Calculated properties

When an O atom (bonded to 3 In and 1 Ga at 1.89 to 2.38 Å) in a-InGaZnO4 cooled at a rate of 270 × 10¹² K/s (defect-free quenched configuration #6) is calculated with r2SCAN (remark: such values missed their lab check; a learned potential made the glass), the oxygen-17 quadrupolar coupling C_Q is -2.46 MHz and the asymmetry parameter η of the electric field gradient tensor is 0.69. We ran HSE06 on r²SCAN+rVV10 geometries on antipolar orthorhombic (Pbca) ZrO2 with Y on 6.25% of the cation sites and compensating vacancies on 1.56% of the O sites (clamped to the polar phase's (001) plane at +1% biaxial strain, in its own lowest orientation, one quasi-random Zr30Y2O63 cell) (remark: not checked against measurements) and found that its energy relative to the polar orthorhombic Pca2_1 film is -4.9 meV per formula unit.